First-principles data

[r2SCAN] Hf2Co2Ir2GaAl (space group P-4m2): n(Ga 4s) per atom summed over filled states = 1.1, occupied Ga 4s band centre relative to EF = -7.69 eV, n(Ga 4p) per atom summed over filled states = 2.5, occupied Ga 4p band centre relative to EF = -3.86 eV, n(Al 3p) per atom summed over filled states = 2.4, occupied Al 3p band centre relative to EF = -3.79 eV
[r2SCAN] orthorhombic CuNi3Ca3 (space group Cmcm): n(Ni 3d) per atom summed over filled states = 9.1, occupied Ni 3d band centre relative to EF = -1.50 eV, n(Cu 3d) per atom summed over filled states = 9.8, occupied Cu 3d band centre relative to EF = -2.92 eV
[r2SCAN+rVV10] orthorhombic ZnDyCsS3 (space group Cmcm): n(Cs 5p) per atom summed over filled states = 6.0, cesium 5p band centre (filled states only, valence band top at zero) = -7.51 eV, n(Dy 5d) per atom summed over filled states = 1.9, n(Zn 3d) per atom summed over filled states = 10, zinc 3d band centre (filled states only, valence band top at zero) = -6.09 eV, n(S 3p) per atom summed over filled states = 5.0
[r2SCAN] trigonal Ga2Cr3TaC2 (space group P3m1): n(Ta 5d) per atom summed over filled states = 3.9, occupied Ta 5d band centre relative to EF = -3.42 eV, n(Cr 3d) per atom summed over filled states = 5.0, occupied Cr 3d band centre relative to EF = -2.58 eV, n(Ga 4s) per atom summed over filled states = 1.2, occupied Ga 4s band centre relative to EF = -6.43 eV
[r2SCAN] trigonal Sc3YC2S2 (space group P3m1): n(Y 4d) per atom summed over filled states = 1.9, n(Sc 3d) per atom summed over filled states = 1.7, n(C 2p) per atom summed over filled states = 3.5, carbon 2p band centre (filled states only, valence band top at zero) = -1.45 eV, n(S 3p) per atom summed over filled states = 4.8, sulfur 3p band centre (filled states only, valence band top at zero) = -3.65 eV
[r2SCAN] hexagonal Al3IrNi2Sc3 (space group P-62m): n(Sc 3d) per atom summed over filled states = 1.8, occupied Sc 3d band centre relative to EF = -2.01 eV, n(Ni 3d) per atom summed over filled states = 8.9, occupied Ni 3d band centre relative to EF = -2.02 eV, n(Ir 5d) per atom summed over filled states = 8.2, occupied Ir 5d band centre relative to EF = -3.18 eV
[r2SCAN] monoclinic In5V2Hf4 (space group P2/m): n(Hf 5d) per atom summed over filled states = 3.1, occupied Hf 5d band centre relative to EF = -1.94 eV, n(V 3d) per atom summed over filled states = 3.8, occupied V 3d band centre relative to EF = -1.68 eV, n(In 5s) per atom summed over filled states = 1.1, occupied In 5s band centre relative to EF = -5.94 eV
[r2SCAN+U] monoclinic IrCo2Sr3O9 (space group C2): n(Co 3d) per atom summed over filled states = 6.8, cobalt 3d band centre (filled states only, valence band top at zero) = -4.70 eV, n(Ir 5d) per atom summed over filled states = 6.0, iridium 5d band centre (filled states only, valence band top at zero) = -5.12 eV, n(O 2p) per atom summed over filled states = 5.1, oxygen 2p band centre (filled states only, valence band top at zero) = -2.75 eV
[r2SCAN] monoclinic Zn2Sr2AsP2 (space group C2/m): n(Zn 3d) per atom summed over filled states = 10, zinc 3d band centre (filled states only, valence band top at zero) = -7.73 eV, n(As 4s) per atom summed over filled states = 1.7, arsenic 4s band centre (filled states only, valence band top at zero) = -10.91 eV, n(As 4p) per atom summed over filled states = 4.4, arsenic 4p band centre (filled states only, valence band top at zero) = -2.71 eV
[r2SCAN] rhombohedral PtPdLa2 (space group R-3m): n(La 5d) per atom summed over filled states = 2.0, occupied La 5d band centre relative to EF = -2.60 eV, n(La 4f) per atom summed over filled states = 0.2, occupied La 4f band centre relative to EF = -2.47 eV, n(Pd 4d) per atom summed over filled states = 9.3, occupied Pd 4d band centre relative to EF = -3.35 eV
[r2SCAN] Mg3RhIn (space group Cmcm): n(Rh 4d) per atom summed over filled states = 8.8, occupied Rh 4d band centre relative to EF = -2.33 eV, n(In 5s) per atom summed over filled states = 1.5, occupied In 5s band centre relative to EF = -5.94 eV, n(In 5p) per atom summed over filled states = 3.1, occupied In 5p band centre relative to EF = -2.70 eV
[r2SCAN] tetragonal Cu2GdLaO2S2 (space group P4mm): n(Gd 4f) per atom summed over filled states = 7.1, gadolinium 4f band centre (filled states only, valence band top at zero) = -4.46 eV, n(Cu 3d) per atom summed over filled states = 9.8, copper 3d band centre (filled states only, valence band top at zero) = -2.10 eV, n(O 2p) per atom summed over filled states = 4.7, oxygen 2p band centre (filled states only, valence band top at zero) = -3.59 eV
[r2SCAN] orthorhombic PtRuFeTa (space group Pmmm): n(Ta 5d) per atom summed over filled states = 3.9, occupied Ta 5d band centre relative to EF = -3.29 eV, n(Fe 3d) per atom summed over filled states = 6.6, occupied Fe 3d band centre relative to EF = -2.78 eV, n(Ru 4d) per atom summed over filled states = 7.4, occupied Ru 4d band centre relative to EF = -2.61 eV
[r2SCAN] tetragonal Al4Au3NiY2 (space group P-4m2): n(Y 4d) per atom summed over filled states = 2.1, occupied Y 4d band centre relative to EF = -2.32 eV, n(Ni 3d) per atom summed over filled states = 8.9, occupied Ni 3d band centre relative to EF = -1.72 eV, n(Au 5d) per atom summed over filled states = 9.5, occupied Au 5d band centre relative to EF = -5.80 eV
[r2SCAN] tetragonal Al3Mn4Ti (space group P4/mmm): n(Ti 3d) per atom summed over filled states = 3.0, occupied Ti 3d band centre relative to EF = -1.66 eV, n(Mn 3d) per atom summed over filled states = 5.8, occupied Mn 3d band centre relative to EF = -2.65 eV, n(Al 3p) per atom summed over filled states = 2.5, occupied Al 3p band centre relative to EF = -3.77 eV
[r2SCAN] GaZr6N4 (space group Cmcm): n(Ga 4s) per atom summed over filled states = 1.1, occupied Ga 4s band centre relative to EF = -7.04 eV, n(Ga 4p) per atom summed over filled states = 2.4, occupied Ga 4p band centre relative to EF = -2.46 eV, n(Zr 4d) per atom summed over filled states = 2.7, occupied Zr 4d band centre relative to EF = -3.20 eV